{"compound": "lanthanum-doped wurtzite AlN (16.7% of cation sites)", "system": "relaxed lattice parameters and positions (zero stress), one Al₄₀La₈N₄₈ SQS, no configurational averaging", "method": "r²SCAN+rVV10", "mass density ρ [g/cm³]": 4.183, "effective polar phonon frequency for E ⊥ c [cm^-1]": 522, "effective polar phonon frequency along c [cm^-1]": 479}
{"compound": "an O vacancy with 2 N in place of 2 O beside it near the interface of amorphous SiO2 on amorphous InGaZnO4 (model 2)", "system": "3.2 Å into the amorphous InGaZnO4 from interface 1", "method": "TASK", "remark": "one site in one model; a metastable level in HSE06; the defect moves or rebonds away from this site; includes a wider rearrangement of the stack; the same calculation in HSE06 missed its lab check", "(+2/+1) charge transition level above the a-InGaZnO₄ VBM [eV]": 1.36}
{"compound": "the fourth transition state in the aqueous cleavage of the Si-Si bond of SiF-Si under the dimer of a nine-atom cage cut from Si(100) and capped with H (a cluster model of silicon) by HF2⁻", "system": "3 further explicit waters, etchant at 1 mol/L, associative path; at this point: 2 H transfers", "method": "ωB97M-V/SMD//B3LYP-D4", "IAO-derived charge of the silicon center [e]": 1.24, "net atomic charge of the leaving Si from IAO population analysis [e]": -0.26}
{"compound": "amorphous In-Ga-Zn oxide (In:Ga:Zn = 10:1:1)", "system": "In atom (bonded to 5 O and 1 H; to 5 O without the defect; 2.44 Å from the defect) at interstitial H (charge -1; as H on metal; nearest metals In at 1.9 Å, In at 1.9 Å, In at 2.4 Å, Zn at 2.7 Å and In at 3.0 Å)", "method": "r2SCAN", "remark": "such values missed their lab check, which had only other elements; a learned potential made the glass; usually not the lowest form at this charge", "C_Q(¹¹⁵In) [MHz]": 232, "asymmetry η_Q of the quadrupole coupling tensor": 0.47}
{"compound": "Si–Si oxidation by HO₂⁻(aq) in silicon modeled as the SiH₂(OH)-Si(OH)₃ cluster", "system": "3 additional explicit water molecules, 1 M etchant, stepwise oxidation", "method": "ωB97M-V/SMD//B3LYP-D4", "remark": "this method missed its lab check", "Gibbs free energy of the reactant complex relative to the separated reactants at 25 °C [kJ/mol]": -19.1, "free energy of TS1 (Si–O formation with H transfer) relative to the isolated reactants at 25 °C [kJ/mol]": 5.0, "free energy of the adduct intermediate relative to the isolated reactants at 25 °C [kJ/mol]": -14.2, "G_rel of TS2 (Si–O formation + Si–Si scission + O–O scission + H transfer, 25 °C, zero at isolated reactants) [kJ/mol]": 13.8, "ΔG of the product complex vs. separated reactants (25 °C) [kJ/mol]": -599.3}
{"compound": "polar orthorhombic (Pca21) Hf0.5Zr0.5O2 with Y on 6.25% of the cation sites and compensating vacancies on 1.56% of the O sites", "system": "(111) film at +2% biaxial strain, one quasi-random Hf15Zr15Y2O63 cell, uniform polarization reversal with oxygen crossing the cation planes, through Pbcm", "method": "r²SCAN+rVV10", "volume per cation site at the transition state [Å³]": 34.09, "computed bandgap (at the transition state) [eV]": 3.93}
{"compound": "Al(Me-amd)I2* on mixed Al/Ir-terminated IrAl(110)", "system": "Me-amd: N,N'-dimethylacetamidinate", "method": "optB88-vdW//rev-vdW-DF2", "remark": "the same calculation in rev-vdW-DF2 missed its lab check; an adsorbate has partly split; some starts fell apart, so it may be short-lived", "adsorption energy, with more negative values meaning stronger binding [eV]": -2.59, "ΔE_f (vs. Al(s), CH₄(g), NH₃(g), HI(g), H₂(g)) [eV]": -1.73}
{"compound": "decomposition of surface-bound CH₃N(CH)CH₂CN(CH₂)CH₃ to surface-bound CH₃N(CH)CH₂CN(CH)CH₃ and hydrogen adatom on Co(0001)", "method": "optB88-vdW//rev-vdW-DF2", "remark": "not checked against measurements", "ΔE_rxn (species adsorbed separately) [eV]": -0.21}
{"compound": "N3≡Ga• dangling bond near the Al₂O₃/Al₀.₂₅Ga₀.₇₅N(0001) interface", "system": "0.9 Å into the Al0.25Ga0.75N from interface 1, the Ga face, (0001), of Al0.25Ga0.75N against Al2O3, total charge 0, reaction: Ga• + H2O → Ga-OH + H", "method": "RPBE", "remark": "one path at one site in one model; the released atom ends up bonded, not free; not checked against measurements", "transition-state energy, E_TS, with the bare neutral dangling bond and H₂O in the gas phase as the energy zero [eV]": 2.30, "energy of the final state with respect to the neutral dangling bond plus free H₂O [eV]": 1.93}
{"compound": "amorphous form of Ga₂O₃", "system": "Ga atom (bonded to 4 O; 3.99 Å from the defect) at interstitial H (charge +1; as a hydroxyl; nearest metals Ga at 2.3 Å, Ga at 2.4 Å, Ga at 2.4 Å, Ga at 2.8 Å and Ga at 3.0 Å)", "method": "r2SCAN", "remark": "such values missed their lab check; a learned potential made the glass", "⁷¹Ga NMR quadrupolar coupling parameter C_Q [MHz]": -17.0, "asymmetry η_Q of the quadrupole coupling tensor": 0.62}
{"compound": "diamond cubic Si", "space_group": "Fd-3m", "system": "B on Si's site next to a vacancy of Si, charge 0, spin 1/2, about Cs symmetry, nucleus: Si with 4 Si at 2.35 to 2.36 Å, 3.81 Å from the atom with the most spin, mean of 2 alike", "method": "HSE06", "N↑ − N↓ in the atom's Voronoi cell [electrons]": 0.036, "PAW-sphere s spin population of the atom [electrons]": 0.003, "p-orbital spin population in the atom's PAW sphere [electrons]": 0.013, "d contribution to the site's PAW-sphere spin magnetisation [electrons]": 0.001}
{"compound": "a-Si₃N₄ surface bearing 4.3 NH₂ groups and 4.3 NH groups per nm²", "system": "reaction [CH3O3S]* + Mo(CO)6 → [CH3O3S]Mo(CO)5* + CO at a full inhibitor layer of methanesulfonic acid (bound by MeSO3H + NH2* → CH3SO3* + NH3; 3.4 per nm²), 1.16 nm² slab cell, gas phase at 10 Pa", "method": "transition-state theory on ωB97M-V//r²SCAN+rVV10", "remark": "not checked against measurements; its edge-sharing tetrahedra may be unusually reactive; one patch of a glass that a learned potential made; the slab has a lower form; with estimated vibrations", "log10 of net reaction events per site per second at 150 °C, disregarding competing reactions": -7.2, "log10 of net reaction events per site per second at 250 °C, disregarding competing reactions": -5.8, "log10 of net reaction events per site per second at 350 °C, disregarding competing reactions": -4.8}
{"compound": "TiN(111) covered by a complete O layer continuing the N sublattice, with H on one third of the O atoms", "system": "MoO2Br2 adsorbed, surface cell area 0.93 nm²", "method": "r²SCAN+rVV10", "remark": "not checked against measurements; crowded by its periodic images; the adsorbed molecule is an ion", "adsorption energy for molecular (undissociated) adsorption, negative if favorable [eV]": -1.26}
{"compound": "the gas-phase reaction Ti(OMe)4 → TiH(OMe)3 + HCHO", "method": "CCSD(T)//PBE0-D3(BJ)", "remark": "not checked against measurements; the saddle lies below the separated products", "H_TS − H_reactants at 298 K, single step [kJ/mol]": 225.6}
{"compound": "the gas-phase dissociation Mg(OEt)2⁻ → Mg(OEt)⁻ + OEt", "method": "ωB97M-V//ωB97X-D3(BJ)", "remark": "not checked against measurements; a structure keeps a stray imaginary mode", "energy change on dissociation at 0 K [eV]": 3.03}
{"compound": "NHNH adsorbate on Ir(111)", "method": "RPBE//rev-vdW-DF2", "remark": "the same calculation in rev-vdW-DF2 missed its lab check", "adsorption energy, with more negative values meaning stronger binding [eV]": -1.29, "reaction energy of formation from gaseous NH₃ and gaseous H₂ [eV]": 1.96}